DFT results

Formula	Symmetry	Case	Functional	Result	expt.
Co4NiSi10	C2/m	-1.2% uniaxial strain along [010]	GGA-PBE	length of lattice vector a 12.61 Å; b 3.751 Å; unit cell dimension c 9.331 Å; ρ<sub>calc</sub> 4.962 g cm⁻³; nearest-neighbor distance averaged over all atoms 2.309 Å; minimum first-shell distance around Ni 2.333 Å	-
Ru2CuAl	Pmn21	+3% biaxial strain in the (001) plane	GGA-PBEsol	distance from copper to the furthest atom in its first coordination sphere 2.749 Å; strain perpendicular to the (001) plane -2.491 %	-
Bi2Te3	-	sheet, +1.5% biaxial strain in its plane	revPBE+SOC	calculated energy band gap 0.36 eV	-
MnFeNi<sub>2</sub>	Imm2	biaxially strained by +1% in the (001) plane	MEAM (force field)	elastic strain energy 1.449 meV per atom; average of the two in-plane principal stresses (tension taken as positive) 1.961 GPa	-
SrLaCuO4	I4mm	+3% biaxial strain in the (001) plane	RPBE	mean density of states in a window of roughly ±0.2 eV centred on E<sub>F</sub> 0.231 states/eV per atom	-
willemite-II silicon nitride	-	-	HSE06@PBE	calculated minimum direct band gap 5.748 eV	Si3N4 (γ, spinel, Fd-3m): band gap 5.05 eV
ordered Hf<sub>0.5</sub>Zr<sub>0.5</sub>O<sub>2</sub>	Pc	under 1.5 GPa pressure	PET-OMAD-S (machine-learned potential)	volume 11.3 Å^3/atom	-
ThNi2P2	P4/nmm	+2.25% biaxial strain in the (100) plane	GGA-PBEsol	volume 15.1 Å^3/atom	-